Calculated properties

[HSE06 on r2SCAN geometries] amorphous InGaZnO4, O atom (bonded to 1 In, 1 Ga and 1 Zn; 3.90 Å from the defect) at an O vacancy holding one H (charge +1; as H on metal; the missing O was bonded to 3 In; nearest metals In at 2.0 Å, In at 2.1 Å, In at 2.3 Å, Zn at 3.1 Å and In at 3.1 Å) (remark: such values missed their lab check; a learned potential made the glass): quadrupole coupling C_Q of ¹⁷O = 4.51 MHz